Calculated properties

According to r²SCAN, hexagonal HoFe2Al [P63/mmc] has a crystal density of 7.78 g cm⁻³, an energy relative to competing phases of 36 meV atom⁻¹ and a D(E_F) of 0.76 per eV per atom.

At the r²SCAN level, triclinic Cu2InAlSe2S2 [P1] shows a net spin moment of 0.00 Bohr magnetons per atom.

At the HSE level, tetragonal AgInGeS4 [I-4] shows a band strength A of the most intense infrared absorption with the HSE06 hybrid functional of 588 km/mol per formula unit, a HSE06 total integrated infrared absorption intensity per unit volume of 11.48 km/mol per Å³, a strongest IR line intensity normalized to the sum of all IR intensities, calculated with HSE06 of 31 % and a frequency of the highest optical mode at Γ calculated with the HSE06 hybrid functional, neglecting LO–TO splitting of 388 1/cm.

According to r²SCANh, monoclinic Sr7Mo4O19 [C2/m] has a high-frequency dielectric constant of 4.36, a lowest Γ-point optical vibrational wavenumber of -57 1/cm and a highest zone-centre phonon wavenumber with the longitudinal-optical (LO) correction of 873 1/cm.

According to Boltzmann equation in r²SCAN+rVV10, with Al's mass set to 171.7, AlSe [R3m] (temperature: 300, grain: 20, mass of: Al, mass: 171.7) has a wave-like tunneling fraction of the lattice thermal conductivity at room temperature from the Boltzmann transport equation in r2SCAN with the mass of one element altered of 0.17 %, a four-phonon scattering fraction for heat-carrying modes at room temperature from the Boltzmann transport equation with r2SCAN and an altered atomic mass for one element of 15.3 %, a mean free path above which phonons carry half of the heat at room temperature (Boltzmann transport equation, r²SCAN, altered mass for one element) of 130.9 nm, a lattice thermal conductivity along the a axis at room temperature from the Boltzmann transport equation in r2SCAN with the atomic mass of one element changed of 21.33 W/mK, a b-axis lattice thermal conductivity at room temperature (BTE, r2SCAN) with the atomic mass of one element changed of 21.33 W/mK and a κ_L along c at room temperature (r2SCAN BTE, mass of one atomic species changed) of 1.43 W/mK.

According to r²SCAN+U, trigonal BaCoO2 [P3121] has a calculated band gap of 1.91 eV.

According to HSE06 with spin-orbit coupling where it matters, over all directions, orthorhombic K2Zn3Se4 [Ibam] has a conduction-band effective mass of 0.22 m_0.

According to r²SCAN+rVV10, Hg2BeTe3 [Cc] has a crystal density of 7.35 g cm⁻³, an energy relative to competing phases of 17 meV atom⁻¹ and an atomisation energy per atom of 2.39 eV atom⁻¹.

At the r²SCAN, with independent particles level, orthorhombic Sc9Ni5Ge8 [Immm] shows a 365 nm k value of the film of 2.23 and a film RI at 365 nm of 2.68.

According to phonons alone in r²SCAN, at 300 K, tetragonal ZrNbCu [P4/nmm] has a r2SCAN electron mean free path at room temperature, including any spin-orbit correction of 3.3 nm and a ρ_ph(300 K) from r2SCAN with any SOC correction of 29.79 μΩ·cm.

At the HSE level, monoclinic Pb2YSbO6 [C2/c] shows an E_f of -1.87 eV atom⁻¹.

According to r²SCAN, on the structure from r²SCANh, hexagonal Na2OsO4 [P-62m] has a high-frequency dielectric constant calculated with r2SCAN of 4.59.

According to r²SCAN+U, V2(SO4)3 [R-3] has a bulk elastic modulus of 54 GPa.

According to GW (G₀W₀@r²SCAN), BeAl2SiN4 [I-42m] has a calculated band gap of 5.51 eV.

At the r²SCAN+rVV10, harmonic level, Si2Se [Cmcm] shows a lowest Γ-point optical phonon frequency (r2SCAN, negative if imaginary) of 62 1/cm, a r2SCAN wavenumber of the highest optical mode at Γ excluding the non-analytical term of 530 1/cm, a minimum r2SCAN phonon frequency at cell-doubling zone-boundary points (negative if imaginary) of 24 1/cm, a wavenumber of the largest imaginary mode at the r²SCAN level (written as negative, 0 if absent) of 0 1/cm, a maximum phonon frequency (r2SCAN) of 530 1/cm and an average phonon frequency ⟨ω⟩ calculated with r2SCAN of 274 1/cm.

At the r²SCAN+rVV10 level, RbTlGeS3 [C2/m] shows an interband spacing to the next-higher band at the electron band edge of 1.36 eV, a smallest energy separation to the next band among states near the valence band maximum of 0.18 eV, a minimum eigenvalue of the hole effective-mass tensor of 0.60 m_0, a hole effective mass in the heaviest direction of 4.15 m_0, a splitting between the spin-up and spin-down valence band maxima of 0.00 eV and a vertical energy spacing from the valence band edge to the next band below of 0.41 eV.